We ran transition-state theory on r2SCAN+rVV10 on the reaction Si-O + NH3 → Si-NH2 + H-O of one molecule with one Si-O bond in Si₂₇C₁₈O₄₅H₅₄ model of organosilicate glass (SiCOH) with a methyl-to-silicon ratio of 2:3 (single typical site: bond length 1.63 Å, Si under attack with 3 O and 1 C neighbors, departing O with 2 Si neighbors and a bond angle of 148°) (remark: not checked against measurements; the glass is a bond-switching model; rough, as the saddle's unstable mode wasn't resolved; no tunnelling or back reaction) and found that its pre-exponential factor including the ZPE term at 25 °C (log10 of the value in s⁻¹) is 11.8, its decadic logarithm of the rate coefficient in s⁻¹ for a molecule in the site neighbouring the bond at 400 °C is -2.8, its log10 of the reaction rate per bond in s⁻¹ at 400 °C, in equilibrium with the gas at 1 bar is -8.1, its pre-exponential factor including the ZPE term at 400 °C (log10 of the value in s⁻¹) is 11.5, its decadic logarithm of the rate coefficient in s⁻¹ for a molecule in the site neighbouring the bond at 900 °C is 3.1 and its log10 of the reaction rate per bond in s⁻¹ at 900 °C, in equilibrium with the gas at 1 bar is -2.4.